Computed values

## amorphous SiO2 surface bearing 4.1 OH groups per nm², reaction C3H9Si* + H2 → C3H10Si + H* at a full inhibitor layer of (dimethylamino)trimethylsilane (bound by SiMe3(NMe2) + H* → SiC3H9* + C2H7N; 2.8 per nm²), 1.45 nm² slab cell, gas phase at 10 Pa
transition-state theory on optB88-vdW//r2SCAN+rVV10 results
remark: r2SCAN+rVV10 missed its lab check on layers' densities and losses; one patch of a glass that a learned potential made; the loss may only thin the layer; the slab has a lower form
log10 of the net rate per site in s⁻¹, ignoring competing reactions (150 °C): -26.6
log10 of the net rate per site in s⁻¹, ignoring competing reactions (250 °C): -21.0
log10 of the net rate per site in s⁻¹, ignoring competing reactions (350 °C): -17.1
log10 of the net rate per site in s⁻¹, ignoring competing reactions (450 °C): -14.4